Task: estimate the HSE06 result for SrCaNI (P-3m1) (P3m1 order with 50% unlike pairs).
Answer: energy relative to the P63mc order 0.373 meV/atom

Task: estimate the optB88-vdW result for tetragonal AsCsNa<sub>2</sub>O<sub>4</sub> (I-42m, No. 121).
Answer: formation energy -1.83 eV/atom